First-principles data

We ran r2SCAN+rVV10 on InGeSe (R-3m) and found that its phononic thermal conductivity κph parallel to the crystallographic a axis at 300 K from the BTE at the r2SCAN level is 16.17 W/m·K, its lattice thermal cond. κ_latt ∥ b (T = 300 K, r2SCAN, Boltzmann eq.) is 16.17 W/m·K, its lattice thermal conductivity along [001] at 300 K obtained by solving the BTE with r2SCAN force constants is 1.90 W/m·K, its r2SCAN BTE mean free path Λ50 at 50% thermal conductivity accumulation at 300 K is 92.9 nm, its isotropic average of the lattice thermal conductivity tensor at 300 K without isotopic disorder (phonon Boltzmann equation, r2SCAN meta-GGA) is 11.93 W/m·K and its relative weight of four-phonon processes in the scattering of heat-conducting phonons at 300 K (r2SCAN Boltzmann transport) is 13.0 %.
We ran r2SCAN+rVV10 on Ag2ZnSnS4 (I-42m) and found that its phononic thermal conductivity κph parallel to the crystallographic a axis at 300 K from the BTE at the r2SCAN level is 1.41 W/m·K, its lattice thermal cond. κ_latt ∥ b (T = 300 K, r2SCAN, Boltzmann eq.) is 1.41 W/m·K, its lattice thermal conductivity along [001] at 300 K obtained by solving the BTE with r2SCAN force constants is 0.66 W/m·K, its r2SCAN BTE mean free path Λ50 at 50% thermal conductivity accumulation at 300 K is 5.8 nm, its isotropic average of the lattice thermal conductivity tensor at 300 K without isotopic disorder (phonon Boltzmann equation, r2SCAN meta-GGA) is 1.17 W/m·K and its relative weight of four-phonon processes in the scattering of heat-conducting phonons at 300 K (r2SCAN Boltzmann transport) is 32.3 %.
When ZnSeO3 (Pnma) is calculated with DFT-r2SCAN, the phononic thermal conductivity κph parallel to the crystallographic a axis at 300 K from the BTE at the r2SCAN level is 2.02 W/m·K, the lattice thermal cond. κ_latt ∥ b (T = 300 K, r2SCAN, Boltzmann eq.) is 2.19 W/m·K, the lattice thermal conductivity along [001] at 300 K obtained by solving the BTE with r2SCAN force constants is 1.76 W/m·K, the r2SCAN BTE mean free path Λ50 at 50% thermal conductivity accumulation at 300 K is 5.6 nm, the isotropic average of the lattice thermal conductivity tensor at 300 K without isotopic disorder (phonon Boltzmann equation, r2SCAN meta-GGA) is 2.01 W/m·K and the relative weight of four-phonon processes in the scattering of heat-conducting phonons at 300 K (r2SCAN Boltzmann transport) is 13.5 %.
We ran DFT-r2SCAN on CdInSbTe (R3m) and found that its phononic thermal conductivity κph parallel to the crystallographic a axis at 300 K from the BTE at the r2SCAN level is 6.08 W/m·K, its lattice thermal cond. κ_latt ∥ b (T = 300 K, r2SCAN, Boltzmann eq.) is 6.08 W/m·K, its lattice thermal conductivity along [001] at 300 K obtained by solving the BTE with r2SCAN force constants is 5.77 W/m·K, its r2SCAN BTE mean free path Λ50 at 50% thermal conductivity accumulation at 300 K is 146.3 nm, its isotropic average of the lattice thermal conductivity tensor at 300 K without isotopic disorder (phonon Boltzmann equation, r2SCAN meta-GGA) is 6.04 W/m·K and its relative weight of four-phonon processes in the scattering of heat-conducting phonons at 300 K (r2SCAN Boltzmann transport) is 20.7 %.